Ba5Mo3S11 [Aem2, No. 39] by r²SCAN+rVV10 -> density 4.47 g/cm³, energy above competing phases 51 meV/atom, cohesive energy 5.02 eV/atom
MgTaON [P6_3mc, No. 186] by r2SCAN -> density 9.68 g/cm³, energy above competing phases 216 meV/atom, cohesive energy 6.27 eV/atom
LaAl3C3 [R3m, No. 160] by r2SCAN -> density 4.47 g/cm³, energy above competing phases 60 meV/atom, cohesive energy 5.61 eV/atom
HfZrSe4 [Pmc21] by r²SCAN+rVV10 -> density 6.29 g/cm³, energy above competing phases 6 meV/atom, cohesive energy 5.46 eV/atom
NiRh3O8 [Pmmm, No. 47] by r2SCAN -> density 6.83 g/cm³, cohesive energy 4.54 eV/atom, states at Fermi level 0.339 per eV per atom
Pd15Se2 [P4mm, No. 99] by r2SCAN -> density 10.61 g/cm³, energy above competing phases 25 meV/atom, cohesive energy 3.99 eV/atom, states at Fermi level 1.05 per eV per atom
MoOsIrB [P-3m1] by r2SCAN -> density 15.83 g/cm³, cohesive energy 6.69 eV/atom, states at Fermi level 0.583 per eV per atom
Gd3LuTi4O14 [R-3m, No. 166] by r2SCAN -> density 6.78 g/cm³, energy above competing phases 5 meV/atom, cohesive energy 7.00 eV/atom
ordered Cd0.25Zn0.75O [Pmn2_1, No. 31] by r²SCAN+rVV10 -> density 6.11 g/cm³, energy above competing phases 33 meV/atom, cohesive energy 3.77 eV/atom
Na6Ca(SO4)4 [P2_1/c, No. 14] by r²SCAN+rVV10 -> density 2.75 g/cm³, energy above competing phases 9 meV/atom, cohesive energy 4.56 eV/atom
YHfRe4 [P6_3mc, No. 186] by r2SCAN -> density 15.72 g/cm³, energy above competing phases 25 meV/atom, cohesive energy 7.08 eV/atom, states at Fermi level 0.84 per eV per atom
KHf3TaSb2S12 [P2, No. 3] by r2SCAN -> density 4.12 g/cm³, energy above competing phases 15 meV/atom, cohesive energy 4.87 eV/atom
Lu7GeNb7WO32 [P2, No. 3] by r2SCAN -> density 7.69 g/cm³
Ti4Pt2B9 [P3m1, No. 156] by r2SCAN -> density 7.94 g/cm³, energy above competing phases 120 meV/atom, cohesive energy 6.55 eV/atom, states at Fermi level 0.17 per eV per atom
MgAs2N4 [R-3, No. 148] by r2SCAN -> density 4.27 g/cm³, energy above competing phases 269 meV/atom, cohesive energy 3.82 eV/atom
CdIn2SnAs4 [I-42m] by r²SCAN+rVV10 -> density 5.63 g/cm³, energy above competing phases 1 meV/atom, cohesive energy 3.06 eV/atom
ordered Sr2Zr1.5Ti1.5O8 [I-4m2, No. 119] by r2SCAN -> density 5.07 g/cm³, cohesive energy 6.72 eV/atom
Cu3SiTe4 [I-42m] by r²SCAN+rVV10 -> density 5.99 g/cm³, energy above competing phases -9 meV/atom, cohesive energy 3.52 eV/atom, states at Fermi level 0.48 per eV per atom
CaSO3 [P2_1/c, No. 14] by r2SCAN -> density 2.94 g/cm³, energy above competing phases 50 meV/atom, cohesive energy 5.06 eV/atom
Ag8In3 [C2/m] by r2SCAN -> density 9.86 g/cm³, energy above competing phases 9 meV/atom, cohesive energy 2.79 eV/atom, states at Fermi level 0.27 per eV per atom
Ag9Au17Te [Imm2, No. 44] by r2SCAN -> density 15.36 g/cm³, energy above competing phases 40 meV/atom, cohesive energy 3.23 eV/atom, states at Fermi level 0.26 per eV per atom
NbPtAl [P6_3/mmc, No. 194] by r2SCAN -> density 11.04 g/cm³, energy above competing phases 58 meV/atom, cohesive energy 5.99 eV/atom, states at Fermi level 0.61 per eV per atom
NaAgGeSeS2 [Cc, No. 9] by r²SCAN+rVV10 -> density 4.20 g/cm³, energy above competing phases 28 meV/atom, cohesive energy 3.48 eV/atom
Pt2GaGeSe8 [P2/m, No. 10] by r²SCAN+D4 -> density 7.60 g/cm³, energy above competing phases 55 meV/atom, states at Fermi level 0.34 per eV per atom
CaHg2In [Fm-3m] by r²SCAN+rVV10 -> density 9.71 g/cm³, energy above competing phases -3 meV/atom, cohesive energy 2.05 eV/atom, states at Fermi level 0.41 per eV per atom
K12BaY13BiS25 [P1, No. 1] by r2SCAN -> density 3.36 g/cm³, energy above competing phases 21 meV/atom, cohesive energy 4.86 eV/atom
Ta6PdBiSe [P4mm, No. 99] by rev-vdW-DF2 -> density 14.10 g/cm³, energy above competing phases 24 meV/atom, states at Fermi level 0.54 per eV per atom
LiSc3O4 [I4/mmm, No. 139] by r2SCAN -> density 4.13 g/cm³, energy above competing phases 32 meV/atom, cohesive energy 6.33 eV/atom, states at Fermi level 0.28 per eV per atom
Lu3NbO7 [Cm] by r2SCAN -> density 8.86 g/cm³, energy above competing phases 28 meV/atom, cohesive energy 7.17 eV/atom
Cu3Be8Si [R3m, No. 160] by r2SCAN -> density 4.49 g/cm³, cohesive energy 3.93 eV/atom, states at Fermi level 0.209 per eV per atom
LaMoO5 [P2_1/c, No. 14] by r2SCAN -> density 4.56 g/cm³, energy above competing phases 59 meV/atom, cohesive energy 6.03 eV/atom
Ba3Sr(O2)4 [C2/m] by r²SCAN+rVV10 -> density 5.54 g/cm³, energy above competing phases 12 meV/atom, cohesive energy 4.77 eV/atom